Relaxed structures from a DFT study of interstitial Cu at the Al core of the 30° Shockley partial in AlAs (F-43m)

They can include metastable forms and reference structures, such as a clean host or a free molecule. Learned potentials proposed many of the starting structures, and made any amorphous part.

The defect in the perfect supercell (Al288As288Cu, charge -1), relaxed in r2SCAN:
577
Lattice="20.8685 -19.675 0 20.8685 19.675 0 0 0 16.0646" pbc="T T T"
As 20.868 -17.214 0.002
Al 23.186 -16.396 0.003
As 16.232 -13.927 0.003
As 23.186 -13.936 0.003
Al 18.551 -13.113 0.002
Al 25.505 -13.117 0.002
As 11.593 -10.651 0.002
As 18.551 -10.654 0.002
As 25.502 -10.658 0.004
Al 13.912 -9.834 0.002
Al 20.871 -9.836 0.002
Al 27.822 -9.838 -0.001
As 13.913 -7.376 0.002
As 20.872 -7.378 0.002
As 27.832 -7.378 0.004
Al 9.273 -6.556 0.002
Al 16.233 -6.558 0.002
Al 23.193 -6.559 0.001
Al 30.159 -6.558 0.002
As 9.274 -4.098 0.002
As 16.233 -4.1 0.002
As 23.193 -4.099 0.001
As 30.158 -4.093 0.005
Al 4.632 -3.28 0.002
Al 11.593 -3.28 0.002
Al 18.553 -3.281 0.001
Al 25.515 -3.281 0.001
As 4.634 -0.822 0.002
As 11.594 -0.823 0.002
As 18.553 -0.824 0.002
As 25.51 -0.82 0.001
As 32.45 -0.767 0.023
As 39.419 -0.816 0.001
Al -0.003 0 0.003
Al 6.952 -0.004 0.002
Al 13.913 -0.003 0.001
Al 20.871 -0.001 0.001
Al 27.831 0 0.001
Al 34.779 0.016 0
As 6.951 2.452 0.002
As 13.913 2.452 0
As 20.87 2.458 0.001
As 27.826 2.462 0.002
As 34.781 2.476 0.005
Al 9.27 3.27 0
Al 16.233 3.268 0.008
Al 23.188 3.279 0.001
Al 30.142 3.29 0.003
Al 37.1 3.288 0.002
As 9.264 5.722 -0.001
As 16.235 5.719 0.013
As 23.187 5.739 0.001
As 30.141 5.749 0.002
Al 11.585 6.53 0.019
Al 18.548 6.556 0.004
Al 25.505 6.56 0.002
Al 32.461 6.564 0.002
As 11.571 8.972 0.039
As 18.56 9.014 0.013
As 25.506 9.019 0.002
Al 13.914 9.818 0.001
Al 20.871 9.838 0.007
Al 27.823 9.841 0.002
As 20.866 12.297 0.002
As 27.823 12.3 0.002
Al 23.182 13.116 0.002
As 23.184 15.576 0.002
Al 18.538 16.396 -0.001
Al 19.706 -16.396 2.01
As 19.708 -13.936 2.01
As 26.664 -13.938 2.01
Al 15.071 -13.112 2.011
Al 22.027 -13.117 2.01
As 15.071 -10.653 2.01
As 22.026 -10.658 2.011
As 28.97 -10.66 2.013
Al 10.433 -9.834 2.01
Al 17.391 -9.836 2.01
Al 24.346 -9.838 2.01
As 10.434 -7.375 2.01
As 17.392 -7.378 2.01
As 24.348 -7.378 2.011
As 31.302 -7.395 2.011
Al 12.753 -6.557 2.01
Al 19.713 -6.559 2.009
Al 26.67 -6.56 2.007
Al 33.616 -6.559 1.999
As 5.795 -4.097 2.01
As 12.754 -4.099 2.01
As 19.713 -4.101 2.009
As 26.671 -4.099 2.01
As 33.611 -4.093 2
Al 8.113 -3.278 2.01
Al 15.073 -3.281 2.01
Al 22.033 -3.281 2.009
Al 28.993 -3.278 2.005
Al 35.932 -3.287 2
As 1.158 -0.82 2.011
As 8.115 -0.821 2.01
As 15.074 -0.824 2.01
As 22.031 -0.821 2.009
As 28.984 -0.814 2.013
As 35.936 -0.82 2.006
Al 3.475 -0.001 2.01
Al 10.434 -0.001 2.01
Al 17.394 -0.007 2.011
Al 24.351 -0.001 2.009
Al 31.296 0.029 2.022
Al 38.253 -0.002 2.007
As 17.395 2.449 2.014
As 3.477 2.458 2.011
As 10.435 2.456 2.009
As 24.348 2.459 2.009
As 31.296 2.486 2.019
As 38.257 2.461 2.01
Al 5.795 3.278 2.01
Al 12.759 3.268 2.013
Al 19.711 3.277 2.011
Al 26.667 3.28 2.01
Al 33.62 3.289 2.012
As 12.763 5.72 2.017
As 19.711 5.735 2.011
As 26.665 5.741 2.01
As 33.62 5.748 2.012
Al 15.079 6.547 2.019
Al 8.117 6.557 2.008
Al 22.028 6.558 2.01
Al 28.982 6.565 2.01
As 15.081 9 2.022
As 22.033 9.017 2.013
As 28.983 9.024 2.01
Al 10.425 9.814 2.025
Al 17.389 9.837 2.014
Al 24.347 9.839 2.011
As 17.387 12.296 2.005
As 24.345 12.298 2.01
Al 19.702 13.114 2.01
Al 26.662 13.119 2.01
As 19.705 15.576 2.008
Al 22.021 16.394 2.01
As 20.866 -17.216 4.018
Al 23.185 -16.397 4.018
As 16.229 -13.935 4.018
As 23.186 -13.937 4.019
Al 18.548 -13.117 4.018
Al 25.506 -13.117 4.018
As 11.593 -10.652 4.019
As 18.548 -10.657 4.018
As 25.501 -10.658 4.02
Al 13.912 -9.835 4.018
Al 20.867 -9.838 4.018
Al 27.82 -9.837 4.019
As 13.913 -7.376 4.018
As 20.87 -7.379 4.018
As 27.826 -7.378 4.018
Al 9.274 -6.555 4.018
Al 16.233 -6.56 4.018
Al 23.19 -6.559 4.018
Al 30.149 -6.561 4.014
As 9.274 -4.097 4.018
As 16.234 -4.102 4.017
As 23.19 -4.1 4.018
As 30.145 -4.099 4.017
As 37.094 -4.1 4.015
Al 4.633 -3.278 4.018
Al 11.594 -3.279 4.018
Al 18.554 -3.284 4.018
Al 25.511 -3.28 4.016
Al 32.465 -3.279 4.011
As 4.636 -0.819 4.018
As 11.595 -0.822 4.018
As 18.554 -0.827 4.018
As 25.506 -0.82 4.019
As 32.458 -0.814 4.019
As 39.414 -0.821 4.017
Al 6.955 0.001 4.018
Al 13.916 -0.006 4.02
Al 20.872 -0.003 4.017
Al 27.826 0.001 4.019
Al 34.779 -0.002 4.015
As 13.917 2.449 4.021
As 6.957 2.46 4.018
As 20.872 2.456 4.018
As 27.823 2.463 4.019
As 34.778 2.461 4.018
Al 9.277 3.28 4.017
Al 16.236 3.271 4.021
Al 23.189 3.278 4.018
Al 30.138 3.294 4.024
Al 37.097 3.279 4.017
As 9.277 5.738 4.017
As 16.238 5.727 4.025
As 23.189 5.738 4.018
As 30.139 5.752 4.021
Al 11.599 6.556 4.016
Al 18.552 6.557 4.02
Al 25.506 6.56 4.018
Al 32.46 6.564 4.019
As 11.6 9.014 4.026
As 18.554 9.016 4.02
As 25.508 9.02 4.019
Al 13.918 9.837 4.018
Al 20.869 9.837 4.019
Al 27.823 9.843 4.018
As 13.907 12.297 4.014
As 20.867 12.297 4.019
As 27.823 12.302 4.018
Al 16.225 13.113 4.013
Al 23.184 13.117 4.019
As 23.184 15.577 4.018
Al 18.542 16.392 4.016
Al 20.863 19.673 4.018
Al 19.706 -16.398 6.026
As 19.707 -13.937 6.026
As 26.667 -13.936 6.026
Al 15.07 -13.116 6.026
Al 22.026 -13.118 6.026
As 15.07 -10.656 6.026
As 22.023 -10.658 6.026
As 28.985 -10.656 6.026
Al 10.433 -9.832 6.026
Al 17.389 -9.838 6.026
Al 24.342 -9.838 6.026
As 10.434 -7.374 6.026
As 17.391 -7.379 6.026
As 24.348 -7.378 6.026
As 31.302 -7.377 6.026
Al 12.753 -6.557 6.026
Al 19.711 -6.561 6.026
Al 26.669 -6.559 6.026
Al 33.625 -6.562 6.026
As 5.795 -4.096 6.026
As 12.754 -4.099 6.026
As 19.712 -4.103 6.026
As 26.667 -4.098 6.026
As 33.617 -4.098 6.026
Al 8.114 -3.277 6.026
Al 15.075 -3.284 6.026
Al 22.032 -3.281 6.026
Al 28.989 -3.282 6.026
Al 35.936 -3.284 6.026
As 1.157 -0.82 6.026
As 8.116 -0.819 6.026
As 15.076 -0.828 6.026
As 22.03 -0.822 6.026
As 28.984 -0.819 6.026
As 35.936 -0.82 6.026
Al 3.475 0 6.026
Al 10.435 0.001 6.026
Al 17.395 -0.007 6.026
Al 24.348 -0.001 6.026
Al 31.303 0.003 6.026
Al 38.254 -0.003 6.026
As 17.397 2.449 6.026
As 3.478 2.46 6.026
As 10.436 2.459 6.026
As 24.347 2.459 6.026
As 31.299 2.466 6.026
As 38.256 2.459 6.026
Al 5.797 3.28 6.026
Al 12.757 3.276 6.026
Al 19.712 3.277 6.026
Al 26.664 3.282 6.026
Al 33.619 3.28 6.026
As 12.756 5.733 6.026
As 19.713 5.735 6.026
As 26.664 5.742 6.026
As 33.619 5.741 6.026
Al 8.119 6.561 6.026
Al 15.075 6.557 6.026
Al 22.03 6.558 6.026
Al 28.979 6.57 6.026
As 15.073 9.016 6.027
As 22.031 9.018 6.026
As 28.983 9.028 6.026
Al 10.44 9.839 6.026
Al 17.39 9.836 6.026
Al 24.347 9.839 6.026
As 17.385 12.296 6.026
As 24.347 12.298 6.026
Al 19.703 13.115 6.026
Al 26.663 13.12 6.026
As 19.704 15.576 6.026
Al 22.022 16.395 6.026
As 20.866 -17.216 8.034
Al 23.185 -16.397 8.034
As 16.229 -13.935 8.034
As 23.186 -13.937 8.034
Al 18.548 -13.117 8.034
Al 25.506 -13.117 8.034
As 11.593 -10.652 8.034
As 18.548 -10.658 8.034
As 25.5 -10.658 8.032
Al 13.912 -9.835 8.034
Al 20.867 -9.838 8.034
Al 27.82 -9.837 8.032
As 13.913 -7.376 8.034
As 20.87 -7.379 8.034
As 27.826 -7.378 8.034
Al 9.274 -6.556 8.034
Al 16.233 -6.56 8.034
Al 23.19 -6.559 8.034
Al 30.149 -6.561 8.039
As 9.274 -4.097 8.034
As 16.234 -4.102 8.035
As 23.19 -4.1 8.034
As 30.145 -4.1 8.036
As 37.093 -4.1 8.038
Al 4.633 -3.278 8.034
Al 11.594 -3.279 8.034
Al 18.554 -3.284 8.034
Al 25.511 -3.28 8.036
Al 32.465 -3.278 8.041
As 4.636 -0.819 8.034
As 11.595 -0.822 8.034
As 18.554 -0.827 8.034
As 25.506 -0.82 8.034
As 32.458 -0.814 8.033
As 39.414 -0.821 8.035
Al 6.955 0.001 8.034
Al 13.916 -0.006 8.032
Al 20.872 -0.003 8.035
Al 27.826 0.001 8.034
Al 34.779 -0.002 8.037
As 13.917 2.449 8.031
As 6.957 2.46 8.034
As 20.872 2.456 8.034
As 27.823 2.463 8.033
As 34.778 2.461 8.034
Al 9.277 3.28 8.035
Al 16.236 3.272 8.031
Al 23.189 3.279 8.034
Al 30.138 3.294 8.028
Al 37.097 3.279 8.034
As 9.277 5.738 8.035
As 16.238 5.727 8.029
As 23.189 5.738 8.034
As 30.139 5.752 8.031
Al 11.599 6.556 8.036
Al 18.552 6.557 8.033
Al 25.506 6.56 8.035
Al 32.46 6.564 8.033
As 11.599 9.014 8.025
As 18.554 9.016 8.033
As 25.508 9.02 8.034
Al 13.918 9.837 8.035
Al 20.869 9.837 8.033
Al 27.823 9.843 8.034
As 13.907 12.297 8.038
As 20.867 12.297 8.034
As 27.823 12.302 8.034
Al 16.225 13.114 8.04
Al 23.183 13.117 8.034
As 23.184 15.577 8.034
Al 18.542 16.393 8.036
Al 20.863 19.673 8.034
Al 19.707 -16.396 10.042
As 19.708 -13.936 10.042
As 26.664 -13.938 10.042
Al 15.071 -13.112 10.041
Al 22.027 -13.117 10.042
As 15.071 -10.653 10.042
As 22.026 -10.658 10.041
As 28.969 -10.66 10.039
Al 10.433 -9.834 10.042
Al 17.391 -9.836 10.042
Al 24.346 -9.838 10.042
As 10.434 -7.375 10.042
As 17.392 -7.378 10.042
As 24.348 -7.378 10.041
As 31.303 -7.395 10.041
Al 12.753 -6.557 10.042
Al 19.713 -6.559 10.043
Al 26.671 -6.561 10.045
As 5.795 -4.097 10.042
As 12.754 -4.099 10.042
As 19.713 -4.101 10.043
As 26.671 -4.099 10.042
Al 8.113 -3.279 10.042
Al 15.073 -3.281 10.042
Al 22.033 -3.281 10.043
Al 28.994 -3.278 10.048
As 1.158 -0.82 10.041
As 8.114 -0.821 10.042
As 15.074 -0.824 10.043
As 22.031 -0.821 10.043
As 28.984 -0.814 10.039
As 35.936 -0.821 10.046
Al 3.475 -0.001 10.042
Al 10.434 -0.001 10.041
Al 17.394 -0.007 10.041
Al 24.351 -0.001 10.043
Al 31.296 0.029 10.03
Al 38.253 -0.002 10.045
As 17.395 2.449 10.039
As 3.477 2.458 10.041
As 10.435 2.455 10.043
As 24.348 2.459 10.043
As 31.296 2.486 10.033
As 38.257 2.461 10.043
Al 5.795 3.278 10.042
Al 12.759 3.268 10.039
Al 19.711 3.277 10.041
Al 26.667 3.28 10.043
Al 33.62 3.289 10.04
As 12.763 5.72 10.034
As 19.711 5.735 10.041
As 26.665 5.741 10.043
As 33.62 5.748 10.04
Al 15.078 6.548 10.034
Al 8.117 6.557 10.045
Al 22.028 6.558 10.042
Al 28.982 6.565 10.042
As 15.079 9.001 10.033
As 22.033 9.017 10.039
As 28.983 9.024 10.042
Al 10.425 9.814 10.026
Al 17.389 9.837 10.039
Al 24.347 9.839 10.041
As 17.388 12.296 10.047
As 24.345 12.298 10.042
Al 19.702 13.114 10.042
Al 26.662 13.119 10.042
As 19.705 15.576 10.044
Al 22.021 16.394 10.042
Al 33.617 -6.558 10.053
As 33.611 -4.093 10.052
Al 35.932 -3.287 10.053
As 20.869 -17.214 12.05
Al 23.186 -16.396 12.05
As 16.232 -13.927 12.049
As 23.186 -13.936 12.049
Al 18.551 -13.113 12.05
Al 25.505 -13.117 12.05
As 18.551 -10.654 12.05
As 25.502 -10.658 12.049
As 27.832 -7.378 12.048
As 9.274 -4.098 12.05
As 30.158 -4.093 12.047
Al 11.593 -3.28 12.05
As 11.594 -0.823 12.05
As 32.45 -0.767 12.03
Al -0.003 0 12.049
As 6.95 2.451 12.05
As 34.781 2.476 12.048
Al 16.233 3.268 12.045
Al 30.142 3.29 12.049
Al 37.1 3.288 12.05
As 16.236 5.72 12.04
As 30.141 5.749 12.05
Al 11.584 6.529 12.032
Al 18.548 6.556 12.048
Al 32.461 6.564 12.05
As 11.57 8.97 12.011
As 18.56 9.014 12.04
Al 20.87 9.837 12.046
As 11.593 -10.651 12.05
Al 13.912 -9.834 12.05
Al 20.87 -9.836 12.05
Al 27.823 -9.838 12.053
As 13.913 -7.376 12.05
As 20.872 -7.378 12.051
Al 9.273 -6.557 12.05
Al 16.233 -6.558 12.05
Al 23.193 -6.559 12.051
Al 30.16 -6.558 12.051
As 16.233 -4.1 12.05
As 23.193 -4.099 12.051
As 37.094 -4.093 12.063
Al 4.632 -3.28 12.05
Al 18.553 -3.281 12.051
Al 25.515 -3.281 12.052
Al 32.468 -3.225 12.058
As 4.633 -0.823 12.05
As 18.553 -0.824 12.05
As 25.51 -0.82 12.051
As 39.419 -0.815 12.051
Al 6.952 -0.005 12.05
Al 13.913 -0.003 12.051
Al 20.871 -0.001 12.051
Al 27.831 0 12.052
Al 34.779 0.016 12.052
As 13.913 2.452 12.052
As 20.87 2.458 12.051
As 27.826 2.462 12.05
Al 9.269 3.269 12.052
Al 23.188 3.279 12.051
As 9.263 5.721 12.053
As 23.187 5.739 12.051
Al 25.505 6.56 12.05
As 25.506 9.019 12.05
Al 13.912 9.819 12.053
Al 27.823 9.841 12.05
As 13.908 12.341 12.058
As 20.866 12.297 12.05
As 27.823 12.3 12.05
Al 16.223 13.117 12.06
Al 23.182 13.116 12.05
As 23.184 15.575 12.05
Al 18.538 16.396 12.053
Al 19.716 -16.384 14.058
As 19.714 -13.926 14.058
As 26.655 -13.946 14.058
Al 15.072 -13.111 14.058
Al 22.032 -13.112 14.058
As 15.072 -10.652 14.058
As 22.03 -10.654 14.058
As 28.967 -10.675 14.058
Al 10.433 -9.834 14.058
Al 17.392 -9.836 14.058
Al 24.349 -9.836 14.058
As 10.434 -7.375 14.058
As 17.393 -7.377 14.058
As 24.354 -7.377 14.058
As 31.311 -7.338 14.059
Al 12.753 -6.557 14.058
Al 19.713 -6.559 14.058
Al 26.679 -6.559 14.059
Cu 33.622 -6.186 14.062
As 5.794 -4.098 14.058
As 12.753 -4.099 14.058
As 19.713 -4.1 14.058
As 26.674 -4.099 14.058
As 33.621 -3.902 14.058
Al 8.113 -3.279 14.058
Al 15.073 -3.281 14.058
Al 22.033 -3.28 14.058
Al 29 -3.285 14.059
Al 35.931 -3.226 14.058
As 1.155 -0.822 14.058
As 8.114 -0.822 14.058
As 15.074 -0.824 14.058
As 22.031 -0.821 14.058
As 28.99 -0.819 14.058
As 35.963 -0.768 14.058
Al 3.472 -0.004 14.058
Al 10.435 -0.002 14.058
Al 17.393 -0.003 14.058
Al 24.351 -0.001 14.058
Al 31.306 0.016 14.059
Al 38.271 0.029 14.058
As 3.473 2.455 14.058
As 10.436 2.453 14.058
As 17.391 2.454 14.058
As 24.348 2.459 14.058
As 31.3 2.477 14.058
As 38.269 2.485 14.058
Al 5.791 3.273 14.058
Al 12.754 3.283 14.058
Al 19.709 3.278 14.058
Al 26.667 3.281 14.058
Al 33.621 3.288 14.058
As 12.754 5.738 14.058
As 19.708 5.737 14.059
As 26.665 5.741 14.058
As 33.621 5.748 14.058
Al 8.104 6.547 14.059
Al 15.093 6.529 14.059
Al 22.025 6.559 14.058
Al 28.982 6.565 14.058
As 15.118 8.97 14.059
As 22.027 9.018 14.058
As 28.983 9.024 14.058
Al 10.431 9.815 14.058
Al 17.411 9.813 14.059
Al 24.344 9.838 14.058
Al 12.75 11.203 14.058
As 17.39 12.279 14.058
As 24.345 12.297 14.058
Al 19.699 13.113 14.058
Al 26.662 13.118 14.058
As 19.704 15.574 14.058
Al 22.02 16.393 14.058
As 37.094 -4.094 16.054
Al 32.468 -3.225 16.058
As 13.908 12.339 16.059
Al 16.223 13.116 16.055
